Calculated properties

compound	symmetry	system	theory	work function [eV]
Ti8Sb	R-3	(11-20) surface	DFT (r2SCAN)	3.7
(130) Ti<sub>3</sub>GaC surface	Cmcm, #63	-	DFT (r2SCAN)	4.1
(10-10) Pd<sub>6</sub>Al surface	R-3m, #166	-	DFT (r2SCAN)	4.9
(110) Pd<sub>4</sub>Si surface	Cmmm, #65	-	DFT (r2SCAN)	4.6